DFT results

Compound & Symmetry & Method & Remark & net spin moment [μB per atom] \\
\hline
TiTaNbCo9 & #38 & DFT (PBE) & doubtful & 0.35 \\
MoSn2S6 & #12 & r²SCAN+rVV10 & - & 0.19 \\